[DFT (PBEsol)] α-cristobalite SiO2(101) with 4.9 single silanols per nm², band of the C-C stretch of CH3 bonded to C (mixed with the rock of CH3 bonded to C; antisymmetric N-C stretch of CH2 bonded to C and N; the 3rd highest in wavenumber of 3 such; one mode per cell) at the reacting site after the step O-H* + SiMe3(NEt2) → O-SiMe2(NEt2)* + CH4, 1.6 nm² cell (remark: such values missed their lab check in r2SCAN+rVV10; the product may have lower forms): harmonic vibrational frequency = 893 cm^-1
[r2SCAN+rVV10] Si(110) surface with all other sites capped by H, band of the Ge-C stretch of CH3 bonded to Ge (one mode per cell) at the reacting site before the step CH3* + H* → CH4(g) (at two bonded surface atoms (Ge-CH3 and Ge-H)), 1.3 nm² cell: harmonic vibrational frequency = 555 cm^-1, harmonic frequency with H replaced by D = 512 cm^-1
[rev-vdW-DF2] bare m-HfO2(-111), band of the antisymmetric Mo-Cl stretch of Cl bonded to Hf and Mo (mixed with the skeletal bend at Mo bonded to four Cl and two O; one mode per cell) at the reacting site after the step MoCl5 → MoCl4* + Cl*, 1.3 nm² cell (remark: such values missed their lab check in r2SCAN+rVV10; the product may have lower forms; less sure, as it couples to atoms that were held): harmonic vibrational frequency = 309 cm^-1